Calculations on a sulfur–silver defect pair (SO–AgZn) in wurtzite ZnO (#186) (charge 0, spin 1/2, about C3v symmetry, nucleus: S with 3 Zn at 2.27 Å and 1 Ag at 2.32 Å, part of the defect, 2.32 Å from the atom with the most spin) with HSE06 (remark: the isotropic part lacks core polarization) yield a smallest-magnitude principal component of A(³³S) of 14.2 MHz, a ³³S principal hyperfine coupling constant of intermediate magnitude of 14.2 MHz and a ³³S A-tensor eigenvalue with the largest absolute value of 114 MHz.